First-principles data

calcium gallium oxide Ca$_4$Ga$_6$O$_{13}$ in No. 217 | hybrid DFT (HSE06) | calculated band gap 4.84 eV
CaBaGe$_2$O$_6$ in No. 225 | rigid-ion Morse (force field) | volume 11.3 Å³/atom
AgYSn2 in P4/mmm | hybrid DFT (HSE06) | lowest optical phonon at the zone centre (negative if imaginary) 61.28 cm⁻¹
La4Ga4O4Se3S5 in Pm | HSE12s+SOC | volume 19.1 Å³/atom
Mg2NbIn in P4/mmm | hybrid DFT (HSE06) | elastic Debye temperature 405.4 K
BaSrBiI in R3m | HISS (remark: without LO-TO splitting) | top optical phonon 121 cm-1
Ru-Pd-Al compound Ru$_3$PdAl$_4$ in No. 229 | DFT (PBEsol) | calculated band gap 0.00 eV
SnSi3 in Cm | PET-MAD-S 1.6 (machine-learned potential) (remark: without LO-TO splitting) | top optical phonon 485 cm-1
zirconium nitride Zr$_2$N in No. 164 | TM | density of states within about 0.2 eV of the Fermi level 0.997 states/eV per atom | mean Fermi velocity 2.550 10⁵ m/s
Mg$_2$Pb$_2$S$_3$Se in No. 25 | DFT (r2SCAN) | volume 29.5 Å³/atom
Sc3GaAlN5 in R3m, -3% uniaxial strain along [0001] | HSEsol | calculated band gap 3.64 eV
Mg-Rh-Ag compound Mg$_4$RhAg in No. 123 | AM05 | energy of formation -0.25 eV/atom
W-Nb-Mo compound WNb$_2$Mo$_3$ in No. 65 | DFT (r2SCAN) | density of states within about 0.2 eV of the Fermi level 0.496 states/eV per atom | Drude plasma energy (mean over directions) 7.177 eV | resistivity times mean free path, ρλ (mean over directions) 8.143 10⁻¹⁶ Ω m²
Mn$_3$WMo$_2$Nb$_3$Ta$_3$ in No. 44 | MACE-MPA-0 (machine-learned potential) | transverse speed of sound in a polycrystal 2.768 km/s | elastic Debye temperature 368.9 K
cubic SrF$_2$ in No. 225, applied [001]–[110] shear of +4.5% | DD-RSH-CAM | calculated band gap 12.90 eV
Hf-Mo-In compound Hf$_2$MoIn in No. 123, at a pressure of 2 GPa | SCAN | density of states within about 0.2 eV of the Fermi level 0.496 states/eV per atom | mean Fermi velocity 4.538 10⁵ m/s
Hg$_4$CdSTe$_4$ in No. 44, in the MgHg$_4$STe$_4$ lattice | hybrid DFT (HSE06) | calculated smallest direct gap 0.160 eV
Zr$_2$HfS$_3$Se$_3$ in No. 156 | HSE06+D3(BJ) (remark: without LO-TO splitting) | top optical phonon 348 cm-1
NbCo5 in Cmmm | r²SCAN+rVV10 | net moment 1.08 μB/atom
Pb$_4$GeSn$_3$ in No. 215 | PET-OMat-S (machine-learned potential) | volume 38.6 Å³/atom
Mg-Y-Ag-Cu compound MgYAgCu in No. 216 | DFT (r2SCAN) (remark: doubtful: two programs disagree under PBEsol) | phonon-limited resistivity at 300 K 25.7 μΩ cm
strontium molybdenum oxide SrMo$_2$O$_4$ in No. 141 | WC (remark: doubtful: it includes the strain energy of another functional's geometry) | energy of formation -2.01 eV/atom
potassium sodium tantalum oxide K$_2$NaTa$_3$O$_9$ in No. 164 | DFT-LDA | volume 12.3 Å³/atom
Y$_4$Se$_3$SCl$_4$ in No. 42 | MACE-MPA-0+D3(BJ) (machine-learned potential) | shear modulus (Hill average) 14.12 GPa | Young's modulus (Hill average) 36.03 GPa | highest zone-centre vibration of the computed cell 280.8 cm⁻¹ | energy of mixing from YSCl and YSeCl in the Pmmn structure 2.793 meV/atom | Poisson's ratio (Hill average) 0.276
Zn4Si in Im-3m | HISS | volume 18.3 Å³/atom
cesium rubidium gold arsenide CsRb$_2$Au$_3$As$_2$ in No. 166 | PET-OMAD-S+D3(BJ) (machine-learned potential) | volume 27.2 Å³/atom
copper zinc zirconium selenide Cu$_2$ZnZrSe$_4$ in No. 121 | DFT (PBEsol) | mean electron mass 0.60 m_e
Sn2GeSe6 in R-3 | SevenNet-l3i5 (machine-learned potential) (remark: doubtful: it includes the strain energy of another functional's geometry) | energy of formation -0.26 eV/atom
Li2RuIn in F-43m | HSE12 | density of states within about 0.2 eV of the Fermi level 0.354 states/eV per atom | mean Fermi velocity 6.256 10⁵ m/s | shear modulus (Hill average) 28.52 GPa | Young's modulus (Hill average) 76.76 GPa | elastic constant C11 98.54 GPa | elastic constant C12 75.12 GPa
SnPb$_5$S$_5$Se in No. 156, ε$_{biax}$ = +3.6% in the (0001) plane | DFT (r2SCAN) | energy relative to the unstrained cell 16.58 meV/atom | mean in-plane stress, positive in tension 2.692 GPa
Li$_3$Na$_3$H$_4$At$_2$ in No. 21 | DFT (PBEsol) | mean electronic relative permittivity 4.491 | long-wavelength refractive index (mean over directions) 2.119
Nb3WO6 in R3 | r²SCAN+D3(BJ)-ATM | volume 11.2 Å³/atom